{"compound": "aqueous SO3²⁻", "system": "singlet; ligand, in any protonation state: sulfite", "method": "ωB97M-V/SMD//B3LYP-D4 with no outer waters", "ε_HOMO [eV]": -7.497, "lowest virtual orbital energy εL (possibly a diffuse state) [eV]": 1.403, "gas-to-solution transfer energy (continuum solvent model) [kJ mol⁻¹]": -1006.7, "dipole moment about the center of mass [D]": 2.82}